Simulation summary

When monoclinic La2NiAu2 (C2/m, #12) is calculated with AM05 (remark: doubtful: it includes the strain energy of another functional's geometry), the formation energy is -0.55 eV per atom.
When NaBaHgBi (F-43m) is calculated with DFT (r2SCAN), the formation energy is -0.74 eV per atom.
We ran r2SCAN+D3(BJ) on tetragonal Zn5S4Te (I-4, #82) and found that its formation energy is -0.90 eV per atom.
We ran rev-vdW-DF2 on AlGaPbBr6 (R3) and found that its formation energy is -1.12 eV per atom.